r2SCAN run on CuIrS2 in R-3m finished: average volume per atom = 18 Å3/atom
r2SCAN run on Cr3Si in Pm-3n, -2% biaxial strain in the (111) plane finished: frequency of the lowest Γ-point optical mode (negative values denote imaginary frequencies) = 225.4 cm^-1
r2SCAN+D3(BJ) run on ZrSnPt3Se10 in P3m1, at 6 GPa finished: unit-cell parameter a = 3.709 Å, c-axis length = 25.70 Å, ρ = 8.597 g/cm^3, mean nearest-neighbour distance = 2.558 Å, minimum distance from Sn to its nearest neighbors = 2.655 Å, longest center-to-vertex distance in the Sn coordination polyhedron = 2.670 Å
r2SCAN run on PbSb2O6 in C2/m finished: hole effective mass (harmonic mean over directions) = 1.198 m_e, G_Hill = 44.49 GPa, Hill Young's modulus EH = 115.1 GPa, Poisson's ratio (Voigt–Reuss–Hill average) = 0.293, polycrystalline P-wave velocity = 4.792 km s⁻¹